First-principles data

[PBEsol] Ba2SrTi3O9 [Cmmm]: volume = 12.3 Å³/atom
[GW (G0W0 from PBE)] lonsdaleite (C) [P63/mmc]: calculated energy gap = 4.54 eV [experiment: C (diamond, Fd-3m): band gap 5.47 eV (undoped)]